| Formula | Case | Functional | Force pulling the SiF back (at 6.87 fs) [eV/Å] | Force pulling the SiF back (at 14.23 fs) [eV/Å] | Force pulling the SiF back (at 24.31 fs) [eV/Å] | Force pulling the SiF back (at 37.81 fs) [eV/Å] | Force pulling the SiF back (at 52.81 fs) [eV/Å] | Force pulling the SiF back (at 72.31 fs) [eV/Å] |
|---|---|---|---|---|---|---|---|---|
| initially bare β-Si3N4(10-10), then modified (added HF: 0.8 per nm²) | recoil ejection of SiF from the surface, kick along the outward normal to the group SiF as a whole, which has 3 Si-N bonds to the surface and whose Si lies 1.58 Å below the highest atom, 1.32 nm² cell at 0 K, one trajectory after a recoil of 15.37 eV | r²SCAN molecular dynamics | 8.58 | 9.80 | 5.50 | 2.29 | 1.88 | 0.83 |